Simulation summary

SrRh2SbAs (space group I4mm) by DFT-r2SCAN -> enthalpy of formation -0.81 eV atom⁻¹